Compound, Symmetry, System, Functional, Remark, ΔE_f [eV]
ordered Ge1.5Si1.5N4, "P-6, no. 174", "neutral V_Ge, relative to the pure elements, supercell of 28 atoms", RPBE, doubtful: it includes the strain energy of another functional's geometry, 7.83
A15 Cr3Si, -, "neutral V_Si, silicon-rich, 32 atoms/cell", PET-OMAD-S (machine-learned potential), -, 4.15
ordered Sc0.8Al0.2N, "R-3m, no. 166", "neutral Li_i, relative to the pure elements, supercell of 40 atoms", r2SCAN, doubtful: it includes the strain energy of another functional's geometry, 2.08
ordered Sn0.5Ge0.25Si0.25O2, "Pmmm, no. 47", "neutral V_O (next to 1 Si), relative to the pure elements, supercell of 24 atoms", MACE-MPA-0 (machine-learned potential), -, 3.88
InN3Sc2, "C2/m, no. 12", "neutral V_In, relative to the pure elements, supercell of 24 atoms", PBE, -, 4.58
Mg2ZnO3, P2/m, "neutral O vacancy (site 4 of 4), 48-atom cell, from the pure elements", SevenNet-0 (machine-learned potential), -, 6.13
Pt2CdSn, P-6m2, "neutral Sn vacancy, 32-atom cell, from the pure elements", LAK, doubtful: it includes the strain energy of another functional's geometry, 1.91
As3GaTi2, "P-6m2, no. 187", "neutral V_As (6-fold site), relative to the pure elements, supercell of 24 atoms", PBEsol, doubtful: it includes the strain energy of another functional's geometry, 3.52
Cd2SSe2Zn, "I-4m2, no. 119", "neutral V_Se, relative to the pure elements, supercell of 30 atoms", r2SCAN, -, 2.95
Al2BiLaO6, "I-42m, no. 121", "neutral La_Bi, relative to the pure elements, supercell of 40 atoms", MACE-MPA-0 (machine-learned potential), -, -6.42
Sb2SnTe4, -, "neutral V_Te (6-fold site) in a sheet, relative to the pure elements, supercell of 28 atoms", PBEsol, -, 1.92
IrNiSi2, "Pmm2, no. 25", "neutral Ni_Si (next to 2 Ir, 4 Ni and 6 Si), relative to the pure elements, supercell of 32 atoms", PBEsol, -, 1.30
GaAlPSb, Cm, "neutral Sb vacancy, under -1.5% of biaxial strain in the (10-10) plane (on the ordered crystal's own axes), 36-atom cell, from the pure elements", r2SCAN, -, 2.36
ordered Zr0.5Ti0.5Se2, "P2/m, no. 10", "neutral Zr_i, +2.4% biaxial (100) strain, 24-atom supercell, elemental reference states", LDA, doubtful: it includes the strain energy of another functional's geometry, -2.19
TaMoS2Se2, P3m1, "neutral Mo vacancy, 24-atom cell, from the pure elements", SevenNet-l3i5 (machine-learned potential), doubtful: it includes the strain energy of another functional's geometry, 4.23
Ta2W2CN3, Cmm2, "neutral W-on-Ta antisite, 32-atom cell, from the pure elements", MACE-MPA-0 (machine-learned potential), -, 1.23